Calculated properties

When the gas-phase dissociative electron attachment e⁻ + Sn(nBu)Cl2 → Sn(nBu)Cl + Cl⁻ is calculated with CCSD(T)//ωB97X-D3(BJ) (remark: not checked against measurements), the thermochemical onset at 0 K is -1.03 eV.
When the F-decorated V_O near the interface between the (001) face of monoclinic HfO2 and amorphous SiO2 (z = 0.2 Å into m-HfO2, with z = 0 at interface 1) is calculated with r2SCAN (remark: one site in one model; the defect moves or rebonds away from this site; includes a wider rearrangement of the stack; not checked against measurements), the dissociation energy for release of a free F atom, defect charge q = 0 in both initial and final states is 5.62 eV.
We ran HSE06 ΔSCF on r2SCAN geometries on an O atom (neighbours Zn at 1.90 Å (which has 4 O), Zn at 1.92 Å (4 O), Zn at 2.00 Å (3 O), Zn at 2.00 Å (4 O); 2.61 Å from the defect) at an O vacancy (charge 0; the missing O was bonded to 4 Zn; nearest metals Zn at 1.6 Å, Zn at 1.7 Å, Zn at 1.8 Å, Zn at 2.5 Å and In at 3.0 Å) in amorphous In-Zn-O with In:Zn = 1:5 (remark: not checked against measurements; a learned potential made the glass; it may ionize in a larger cell) and found that its O 1s chemical shift in binding energy, referenced to the average of all O sites in the defect-free film is 0.13 eV.
When an O vacancy with added H near the Si4O5N2/Si(001) interface (4.7 Å deep in a-Si4O5N2, measured from interface 1) is calculated with HSE06 (remark: one site in one model; not checked against measurements), the dissociation energy for release of a free H atom, defect charge q = 0 in both initial and final states is 3.06 eV, the binding energy relative to an isolated H atom with the Fermi level at Si midgap (positive = bound) is 3.06 eV and the E_bind (isolated H atom reference, EF = E_CBM(Si), > 0 if bound) is 3.06 eV.
We ran r2SCAN on one additional O atom incorporated in an amorphous Ru50Ti50 matrix (in one cell, at the most stable site, with nearby atoms Ti 1.99, Ti 2.04, Ti 2.06, Ti 2.07, Ru 2.15 Å away, without zero-point energy) (remark: not checked against measurements; a learned potential made the glass) and found that its solution energy Es per dissolved atom at the energetically preferred site, from O2 gas (spin S = 1) is -4.50 eV.
We ran r2SCAN+rVV10 on the band of the symmetric In-O stretch of OH bonded to three In (mixed with the In-O stretch of OH bonded to Hf and In; one mode per cell) at the reacting site after the step O-H* + HfCl4 → O-HfCl3* + HCl on hydroxylated bixbyite-type In2O3(111) (3.4 bridging OH nm⁻²) (cell area 1.8 nm²) (remark: not checked against measurements; the product may have lower forms; less sure, as it couples to atoms that were held) and found that its per-cell infrared absorption intensity for light polarized normal to the surface is 16 km/mol.
We ran PBEsol on the band of the C-H stretch of CH3 bonded to C (one mode per cell) at the reacting site after the step Pt(MeCp)Me3 → Pt(MeCp)Me2* + Me* on bare (110)-oriented Mo (cell area 1.1 nm²) (remark: other bonds also changed, which the equation doesn't show; the product may have lower forms) and found that its average interatomic distance in the bonds that stretch is 1.106 Å.
We ran HSE06 on a nearest-neighbor P(Si)–V(O) pair in zircon (ZrSiO4) (charge 0, spin 1/2, about Cs symmetry, nucleus: P with 3 O at 1.60 to 1.63 Å, part of the defect, 3.08 Å from the atom with the most spin) (remark: the isotropic part lacks core polarization) and found that its weakest principal phosphorus-31 hyperfine coupling is 914 MHz, its ³¹P hyperfine parameter Ayy (principal value of intermediate magnitude) is 931 MHz and its largest-magnitude principal value of the ³¹P hyperfine tensor is 990 MHz.
When the elementary step CH3CH2OH* ⟶ CH3CH2O* + H* on a Ru(0001) surface precovered with 4-isopropyltoluene at 0.6 nm⁻² (1.59 nm² cell, cymene: p-cymene) is calculated with harmonic transition-state theory on rev-vdW-DF2 (remark: this method missed its lab check on clean surfaces' barriers), the log10 k_fwd (s⁻¹) at 200 °C is 9.7, the log10 k_fwd (s⁻¹) at 300 °C is 10.3, the log10 k_fwd (s⁻¹) at 400 °C is 10.7 and the 300 °C reverse rate constant per site at unit coverages, log10(k/s⁻¹) is 3.6.
When a single Nb adatom at a close-packed step of W(110) is calculated with PBEsol (remark: the same calculation in r2SCAN+rVV10 missed its lab check on barriers), the upper-terrace surface diffusion activation energy, hop mechanism is 0.689 eV, the edge-diffusion activation barrier at the lower step edge (hop mechanism) is 0.710 eV, the interlayer hopping barrier Ea, upper step edge → lower terrace is 1.940 eV, the ES barrier for descent by hopping, E_saddle(step) − E_saddle(terrace) is 1.715 eV, the exchange barrier for interlayer transport down the step, measured from the upper-edge site is 1.319 eV and the ESB for descent by exchange (descent transition state relative to terrace transition state) is 1.094 eV.
When the encounter complex of CuI and SiCl2 preceding the gas-phase insertion that yields Cu(SiCl2I) (singlet spin state) is calculated with ωB97M-V//ωB97X-D3(BJ) (remark: not checked against measurements), the enthalpy relative to the separated reactants at 298 K is -126.2 kJ/mol.
When the reaction 1/2 [RuCl2(CO)3]2(g) + 7 AlH3(N(CH3)3)(g) → RuAl6(s) + AlHCl2(g) + 7 N(CH3)3(g) + 3 CO(g) + 10 H2(g) is calculated with optB88-vdW//rev-vdW-DF2 (remark: this method missed its lab check, putting depositions too far uphill), the reaction energy (electronic) is 0.60 eV, the ΔG_rxn (200 °C, each gas at 1 bar) is -8.20 eV, the ΔG_rxn (300 °C, each gas at 1 bar) is -9.88 eV and the ΔG_rxn (400 °C, each gas at 1 bar) is -11.58 eV.
We ran r2SCAN with half a core hole on an O atom (neighbours Zn at 1.99 Å (which has 4 O), Zn at 1.99 Å (4 O), In at 2.16 Å (5 O), In at 2.17 Å (6 O)) in amorphous In-Zn-O with In:Zn = 1:1 (defect-free, melt-quenched sample 6, broadened by 1 eV, energy scale aligned to the experimental peak of ZnO) (remark: such values missed their lab check; a learned potential made the glass) and found that its leading-edge position of the O K-edge XAS at σ_abs = 0.25 Mb is 531.68 eV, its normalized first moment of the O K-edge XAS spectrum over 528–548 eV is 538.79 eV, its E_peak (O K-edge XAS, peak 1 of 2) is 533.7 eV and its position of the 2nd of 2 oxygen K-edge absorption peaks is 537.6 eV.
We ran optB86b-vdW on r2SCAN geometries on Fe in solid solution in N1 V2 (#162) (element-rich limits at μi = μi(pure element) or where a vacancy formation energy reaches zero, other compounds neglected) (remark: not checked against measurements) and found that its Q_int (equilibrium, V-rich, from the most stable site) is 3.13 eV and its Q_int (equilibrium, N-rich, from the most stable site) is 4.77 eV.
We ran PBEsol on layered perovskite Sr4Ti3O10 (Ruddlesden-Popper type) with Pb occupying 4 of the Sr sites in every 2 formula units (lowest-energy arrangement found, stress-free, space group P1, axes of the ideal Ruddlesden-Popper cell with a ≤ b, single domain at 0 K, clamped strain) (remark: the same calculation in r2SCAN+rVV10 missed its lab check; the cell is polar, so this may be a frozen ferroelectric's response) and found that its lowest principal static dielectric constant is 41.0, its middle eigenvalue of the static dielectric tensor is 150 and its highest principal value of the static permittivity tensor is 160.
We ran ωB97M-V//r2SCAN+rVV10 on the ligand transfer F* + SiHCl(CH3)2 → Cl* + SiHF(CH3)2, which hands Cl to a top Al atom (originally bonded to 4 F and 2 O) on amorphous AlOF (1.39 nm² cell) (remark: r2SCAN+rVV10 missed its lab check on barriers; a more strongly bound state lies off this path; one site of one small amorphous model; the starting site has a lower form) and found that its overall energy barrier, desorption included (largest energy rise from any state to any later state) is 1.15 eV.